DFT results

Ca3SeC3 (P-6m2) by rev-vdW-DF2 -> volume 19.0 Å³/atom